LAK on r2SCAN geometries gives a Ga atom (neighbours O at 1.82, 1.84 and 1.88 Å; nearest metal In at 3.09 Å; 1.93 Å from the defect) with the most spin in its sphere at an O vacancy (charge +1; the missing O was bonded to 2 In and 2 Ga; nearest metals Ga at 1.9 Å, In at 2.1 Å, Ga at 2.5 Å, In at 2.6 Å and Ga at 3.4 Å) in low-density amorphous structure of InGaZnO4 at 5.53 grams per cubic centimetre (remark: not checked against measurements; a learned potential made the glass; the isotropic part lacks core polarization; this form is never the stable one in HSE06) a ⁶⁹Ga isotropic hyperfine coupling constant of 1530 MHz, a ⁶⁹Ga hyperfine tensor principal component with the smallest absolute value of 1463 MHz, an intermediate-magnitude principal value of the ⁶⁹Ga hyperfine tensor of 1464 MHz and a principal ⁶⁹Ga HFCC (largest in magnitude) of 1663 MHz.
r2SCAN + SOC predicts that La3TlC (Pm-3m) (r2SCAN structure) has an average carrier speed at the Fermi level of 3.21 ×10⁵ m/s.
HSE06 on r2SCAN geometries gives interstitial Co in amorphous InGaZnO4 (q = +3, E_F = E_g/2 above the VBM, average of the lowest-energy sites of all cells) (remark: not checked against measurements; a learned potential made the glass) an incorporation energy relative to an isolated Co atom of -6.00 eV.
ωB97M-V//ωB97X-D3(BJ) predicts that ion-pair production in the gas phase (e + FeOCl2 → FeOCl⁺ + Cl⁻ + e) (remark: not checked against measurements) has a reaction threshold energy from thermochemistry at 0 K of 9.10 eV.
optB88-vdW//rev-vdW-DF2 gives the reaction Ti(N(CH3)2)4* → Ti(CH3NCH2)(N(CH3)2)3* + H* on Si-terminated C54-TiSi2(111) (remark: this method puts whole depositions too far uphill) an energy change of the surface reaction, each species adsorbed on its own of 0.30 eV.
PBE0-D3(BJ) on r2SCAN+rVV10 geometries gives the reaction Ti-O + NH3 → Ti-NH2 + H-O of one molecule with one Ti-O bond in amorphous TiO2 (at one 1.82 Å bond picked as typical, with the attacked Ti bonded to 5 O, and the leaving O to 2 Ti at an angle of 146° to the bond) (remark: the same calculation in r2SCAN+rVV10 missed its lab check on reaction energies; a learned potential made the glass; other bonds change too; the search is unsure in glasses with a metal; the attacked bond doesn't fully break) a ΔE_r with respect to the isolated gas molecule and the empty glass host (exothermic if < 0) of 1.27 eV.
DFT (r2SCAN) predicts that a free-standing 0.38 nm thick (110) film of NiSi2 (Fm-3m) (2 atomic layers) has a relaxed interlayer spacing d_1,2 (layers numbered from the top) of 1.861 Å.
RPBE//rev-vdW-DF2 predicts that I adatom on W(110) (remark: the same calculation in rev-vdW-DF2 missed its lab check) has an adsorption energy E_ads (negative = bound) of -3.01 eV and a formation energy w.r.t. HI(g) + H2(g) of -1.97 eV.
ωB97M-V/C-PCM//B3LYP-D4 with no outer waters predicts that the reaction [Cd(H2O)7]²⁺ + C4H4O6²⁻ ⇌ [Cd(C4H4O6)(H2O)5] + 2 H2O in aqueous solution (ligand, in any protonation state: L-tartrate) (remark: the same calculation in ωB97M-V/SMD missed its lab check) has a log₁₀ K_bind (25 °C) of 11.5.
transition-state theory on optB88-vdW//r2SCAN+rVV10 (no better than guessing on published processes) predicts that the initial uptake of tricarbonyl(cycloheptatriene)molybdenum after the inhibitor butylphosphonic acid (100 Pa; a full layer wherever it stays) on clean Mo(110) vs. amorphous SiO2 with 4.1 OH/nm² (precursor pressure of 10 Pa) (remark: r2SCAN+rVV10 missed its lab check on sticking probabilities; first steps on ideal surfaces, not a film's selectivity; one patch of a glass that a learned potential made; the slab has a lower form; this approach missed its lab check on selectivity; uptake on Mo(110) is rough; uptake on SiO2 is rough) has an orders of magnitude by which uptake on Mo(110) is faster than on SiO2 at 150 °C of -52.4 and an orders of magnitude by which uptake on Mo(110) is faster than on SiO2 at 250 °C of -43.3.
transition-state theory on rev-vdW-DF2//r2SCAN+rVV10 gives the reaction O-H* + HfCp2Me2 → O-Hf(C5H5)2Me* + CH4 (HfCp2Me2 = bis(cyclopentadienyl)dimethylhafnium) on amorphous SiO2 film surface with an areal OH density of 4.1/nm² (1.45 nm² periodic slab, gas held at 10 Pa) (remark: not checked against measurements; one patch of a glass that a learned potential made; the slab has a lower form) an E_a for desorption of the gaseous product (Arrhenius, 250 °C) of 0.04 eV and a log10[k_des(product) (s⁻¹)] at 250 °C of 12.2.
ωB97M-V/SMD//B3LYP-D4 predicts that the aqueous Si-Si cleavage reaction between HCl and the Si(OH)3-SiH3 cluster model of silicon (associative mechanism, not the lowest pathway located, 3 additional explicit waters, preformed etchant complex at 1 mol/L) (remark: this method missed its lab check) has a Δ‡G at 25 °C (greatest increase from the reactants or any preceding local minimum) of 123.5 kJ mol⁻¹.
r2SCAN-D4//ωB97X-D3(BJ) gives the gas-phase dissociative electron attachment e⁻ + Mo(NtBu)(NH2) → Mo(NH2)⁻ + NtBu (remark: not checked against measurements) a reaction threshold energy from thermochemistry at 0 K of 4.17 eV.
ωB97X-D3(BJ) gives the transition state of the gas-phase silylation Zn(CH3)2 + SiH4 → Zn(SiH3)(CH3) + CH4 (singlet path) a r_H–C (forming bond) of 1.59 Å and a Mayer bond order of the incipient H···C bond of 0.26.
PBE0-D3(BJ) on r2SCAN+rVV10 geometries predicts that the reaction Si-Si + NH3 → Si-NH2 + H-Si of one molecule with one Si-Si bond in hydrogenated amorphous silicon, with 10% H (modelled as H12Si108) (at one 2.36 Å bond picked as typical, with the attacked Si bonded to 4 Si, and the leaving Si to 4 Si at angles of 88°, 102° and 111° to the bond) (remark: a learned potential made the glass; the search may have missed a lower form) has a calculated zone-center band gap of the reacted supercell of 1.39 eV.
HISS predicts that an O vacancy with added N near the interface of amorphous Al2O3 on amorphous InGa3Zn2O8 (0.3 Å into the amorphous InGa3Zn2O8 from interface 1) (remark: one site in one model; includes a wider rearrangement of the stack; a lower structure may be missing; a nearby site is lower; a lower state of another sort isn't counted; not checked against measurements) has a passivation reaction energy referenced to N2 molecules, with the Fermi level at mid-gap of amorphous InGa3Zn2O8 (negative = exothermic) of 2.25 eV and a defect passivation energy using NH3 precursor, 3/2 H2 released, mid-gap Fermi level of amorphous InGa3Zn2O8 (negative = energy released) of 3.48 eV.
HSE06 on r2SCAN+rVV10 geometries gives halite-structured Al0.67Sc0.33N with a cation-site Zn occupancy of 6.25% and compensating nitrogen vacancies making up 2.08% of the N sublattice (zero stress, one Al29Sc16Zn3N47 special quasirandom structure (SQS)) (remark: this method missed its lab check) a calculated energy band gap (counting any defect levels) of 1.83 eV.
harmonic transition-state theory on optB88-vdW//rev-vdW-DF2 gives the reaction Ni(CH2CHCH2)2(a) → Ni(CH2CHCH2)(CH2CCH2)(a) + H(a) on δ-Ni2Si(100), Ni termination, b < a < c axis convention (remark: the same calculation in rev-vdW-DF2 missed its lab check on barriers) a log10 k_fwd (s⁻¹) at 200 °C of 5.2, a log10 k_fwd (s⁻¹) at 300 °C of 6.6, a log10 k_fwd (s⁻¹) at 400 °C of 7.6, a 300 °C reverse rate constant per site at unit coverages, log10(k/s⁻¹) of 6.8 and a log10 of the reaction probability per gas-surface collision at 300 °C of 0.0.
HSE06 on r2SCAN+rVV10 geometries predicts that B-doped rocksalt Al0.67Sc0.33N with 8.33% of the cation sites substituted (zero stress, one Al28Sc16B4N48 special quasirandom structure (SQS)) (remark: not checked against measurements) has a valence band edge relative to the wurtzite VBM, with levels aligned at the anions of 0.29 eV and a ΔE_c relative to wurtzite (anion-aligned) of -0.55 eV.
optB88-vdW//r2SCAN+rVV10 gives the reaction O-[C4H12NSi]* + HfCp2Cl2 → O-Hf(C5H5)2Cl* + [C4H12NSi]Cl (HfCp2Cl2 = dichlorobis(cyclopentadienyl)hafnium) at a full inhibitor layer of bis(dimethylamino)dimethylsilane (bound by SiMe2(NMe2)2 + H* → SiC4H12N* + C2H7N; 1.7 per nm²) on amorphous HfO2 with 6.7 OH per nm² (1.19 nm² cell) (remark: not checked against measurements; from a constrained structure, not a true saddle; one patch of a glass that a learned potential made) an E_TS relative to the separated reactants of 2.78 eV and an activation energy from the adsorbed state of 3.67 eV.
ωB97M-V/SMD//B3LYP-D4 with no outer waters gives the aqueous conversion of [Ni(C6H4O2)(OH)(H2O)3]⁻ (octahedral, triplet, ligand bound by 2 phenolic O) to [Ni(C6H4O2)(OH)(H2O)]⁻ (tetrahedral, triplet, ligand bound by 2 phenolic O) (balanced by liquid water; ligand, in any protonation state: catecholate) (remark: not checked against measurements) a ΔG⦵ at 25 °C of 8.5 kJ mol⁻¹.
LC-ωPBE-D3(BJ)/SMD//B3LYP-D4 gives the aqueous-phase oxidation of SiH2(OH)-Si(OH)3 (a model cluster for silicon) by HO2⁻ at the Si-Si bond (1 M etchant, 3 extra explicit solvent waters, competing path to the lowest found, oxidation in multiple steps) (remark: this method missed its lab check) a Δ‡G at 25 °C (greatest increase from the reactants or any preceding local minimum) of 65.5 kJ mol⁻¹.
optB88-vdW//rev-vdW-DF2 gives the reaction AlH2(CH2CHCH2)* → AlH(CH2CHCH2)* + H* on Al/Ni-terminated NiAl(110) (remark: the same calculation in rev-vdW-DF2 missed its lab check) a barrier height from the adsorbed reactant to the transition state of 0.15 eV and a transition-state energy relative to the gas-phase reactant of -1.92 eV.
r2SCAN+rVV10 predicts that Ru(EtCp)2 adsorbed on bare θ-TaN(0001), ending in Ta (molecular adsorption, coverage 1.12 nm⁻²) (remark: the program warned about an electronic state; partly dissociated, with a bond stretched by over 18%; the surface is metastable, as it has a lower form; at best metastable, as a reacted form is lower in r2SCAN+rVV10) has a d_min(Ru_ads-Ta_surf) of 2.66 Å, a d_min(C_ads-Ta_surf) of 2.17 Å, a d_min(H_ads-Ta_surf) of 2.01 Å, a largest adsorption-induced change in Ru-C bond length of 1.021 Å, a largest change in C–C bond distance upon adsorption of 0.159 Å and a largest adsorption-induced change in C-H bond length of 0.106 Å.